compound & symmetry & case & lab value & theory & remark & bulk modulus [GPa] \\
\hline
SiS2 & P42/nmc & on the lattice of GeS2 & - & r²SCAN+D3(BJ) & doubtful: a control may not isolate what it is meant to, or may not be quite as described & 26 \\
Sb2Au2Sn & P3m1, no. 156 & - & - & PET-MAD-S 1.6 (machine-learned potential) & - & 61 \\
CoCu3 & I4/mmm, no. 139 & - & - & DFT (PBEsol) & - & 180 \\
TaS2 (tantalum disulfide) & R3m, no. 160 & at a pressure of 6 GPa & - & HSE06+D3(BJ) & - & 103 \\
Pd3Si & Pm-3m, no. 221 & - & - & SG4 & - & 212 \\
MnCrP2 & P6_3/mmc, no. 194 & in the unit cell of MnWP2 & - & DFT (PBEsol) & - & 104 \\
Fe2PtMn3Ni2 & R3m, no. 160 & - & - & PET-OMat-S (machine-learned potential) & - & 127 \\
CO2 & P42/mnm & - & CO2 (Pa-3): bulk modulus 6.35 GPa (150 K, adiabatic) & PET-OMAD-S+D3(BJ) (machine-learned potential) & - & 5 \\
NbTiSn2Se8 & C2/m, no. 12 & - & - & PET-OMat-S (machine-learned potential) & - & 29 \\
TlNa4Cl5 & Immm, no. 71 & - & - & HSE06 hybrid DFT & - & 22 \\
Mg5Ni6Al & Immm, no. 71 & in the unit cell of Mg5Pt6Al & - & r2SCAN meta-GGA & - & 55 \\
Ni7AlGe2 & I4/mmm & - & - & PET-OMat-S (machine-learned potential) & - & 161 \\
FeAl2B2 & P4/mbm, no. 127 & - & - & SevenNet-0 (machine-learned potential) & - & 166 \\
K9NTe3 & Pm-3m & - & - & DFT (PBEsol) & - & 16 \\
BaAgZn2 & R-3m, no. 166 & - & - & PET-OMat-S (machine-learned potential) & - & 37 \\
AuCu3-type uranium trialuminide & - & - & - & DFT (PBEsol) & - & 94 \\